First-principles data

Task: estimate the r²SCAN result for YbRu (space group Pm-3m, no. 221).
Answer: bulk modulus 118 GPa

Task: estimate the r2SCAN, with independent particles result for ScTi2N (space group R-3m, no. 166).
Answer: film's extinction coefficient k at 365 nm 2.49 and film's refractive index n at 365 nm 2.37

Q: What does r2SCAN, from the optical spectrum give for Nd2CoAl4Ge2 (space group I4/mmm)?
A: The plasma energy of the free electrons is 3.09 eV.

Q: What does r2SCAN+rVV10 give for Li2SrSnO4 (space group I-42m, no. 121)?
A: The density is 4.72 g/cm³, the energy above competing phases is 58 meV/atom and the cohesive energy is 4.81 eV/atom.

Task: estimate the r²SCAN result for Ga2GeS (space group I-42d).
Answer: density 4.59 g/cm³, energy above competing phases 11 meV/atom and cohesive energy 3.51 eV/atom

Task: estimate the r2SCAN+D4 result for ScBr (space group R-3m, no. 166).
Answer: density 3.98 g/cm³, energy above competing phases 30 meV/atom and states at Fermi level 0.56 per eV per atom

Q: What does r²SCAN give for SrRhGe2 (space group Cmcm, no. 63)?
A: The formation energy is -0.70 eV per atom.

Task: estimate the a model fitted to full electron-phonon transport (PBEsol, on bands fitted to HSE06's, with spin-orbit coupling) result for CdSiP2 (space group I-42d, no. 122).
Answer: best power factor with electrons, as a mean over directions, by a model fitted to full matrix elements 14 μW/(cm K²)